Simulation summary

Mo(110), with half a layer of O in threefold hollows (2×1), surface Mo atom (bonded to O and 10 Mo, and to C of the adsorbate; 1.1 Å below the adsorbate-free surface's top heavy atom) beside intact adsorbed butanal, coverage 0.89 per nm² | r2SCAN on r2SCAN+rVV10 geometries | initial-state Bader charge of Mo (no core hole) 0.49 e | Bader atomic charge q(Mo) in the core-hole final state, hole charge counted 0.05 e